RPBE at r²SCAN's lattice run on monoclinic ZrO₂, carbon replacing oxygen complexed with strontium replacing zirconium, q = +2, 3-coordinate O site, point group C1 (remark: the structure may be metastable in r2SCAN) finished: mean distance from C to 2 O neighbours (for the defect's C) = 1.320 Å
RPBE at r²SCAN's lattice run on HfZrO4 (space group Pc), C on O's site next to Sr on Hf's site, polar orthorhombic phase, Hf and Zr in alternate (001) planes, charge 0, at a 3-fold site of O, C1 symmetry (remark: the structure may be metastable in r2SCAN) finished: mean distance from C to 2 O neighbours (for the defect's C) = 1.508 Å
PBEsol at r²SCAN's lattice run on α-Al₂O₃, carbon replacing aluminum complexed with lanthanum replacing aluminum, C1-symmetric defect with net charge -2 finished: mean distance from C to 2 O neighbours (for the defect's C) = 1.422 Å